Calculated properties

[r²SCAN] Al8Mn4Ca [No. 71], V_Al⁰ (12-fold site), periodic cell with 26 atoms: density of states within about 0.4 eV of the Fermi energy = 0.576 states/eV per atom, spin polarization near the Fermi level = -33.83 %, total magnetization of the cell = 21.48 Bohr magnetons, highest spin moment of any atom = 3.081 Bohr magnetons
[LDA] Ti5Si3 [I4/mcm], neutral C interstitial, 32-atom cell: density of states within about 0.4 eV of the Fermi energy = 0.970 states/eV per atom
[HSE06] InCu2 [No. 63], O_i⁰, periodic cell with 36 atoms: density of states within about 0.4 eV of the Fermi energy = 0.224 states/eV per atom
[PBEsol] OsFrF6(11-20) slab [No. 148], 8.1 Å thick film: total magnetic moment per atom = 0.4 Bohr magnetons per atom
[r²SCAN] Zn2Au2Ni, (001) film, ~11 Å thick, indexed on the ordered crystal's axes: density of states within about 0.2 eV of the Fermi energy = 0.428 states/eV per atom
[r²SCAN] Pt4SrBa8 [No. 2]: a-axis lattice constant = 4.601 Å, b lattice parameter = 11.51 Å, c = 11.77 Å
[r²SCAN+SOC] Mg3Y3IrZn2 [P31m], neutral C interstitial, 27-atom cell: density of states within about 0.4 eV of the Fermi energy = 0.749 states/eV per atom
[OFR2] Cu5Pt3Ni3W [No. 8] (remark: doubtful: it includes the strain energy of another functional's geometry): formation enthalpy = -0.1 eV per atom
[r²SCAN] strontium aluminate [No. 5]: modulus of rigidity (Hill average) = 47.19 GPa, Young's modulus E in the Hill approximation = 119.6 GPa, Poisson's ratio (Voigt–Reuss–Hill average) = 0.268, longitudinal wave speed c_L in a polycrystal = 6.490 km s⁻¹, S-wave velocity of the polycrystalline material = 3.656 km s⁻¹, θ_D from elastic constants = 504.7 K
[LDA] copper(I) tetracyanoborate [No. 215], Bi_Cu, 1-in-4 replacement: calculated widest gap in the density of states around E_F = 1.481 eV, calculated HOMO-LUMO gap = 1.060 eV
[PET-OMat-S (machine-learned potential)] V4N2PAs [P-6m2]: lowest zone-centre optic mode frequency (negative when imaginary) = 117.0 cm^-1
[r²SCAN] Au3Ba4 [No. 2]: a-axis lattice constant = 4.774 Å, b lattice parameter = 8.178 Å, c = 8.944 Å, density = 6.383 g/cm^3, average nearest-neighbor distance = 3.293 Å, minimum distance between any two atoms = 3.274 Å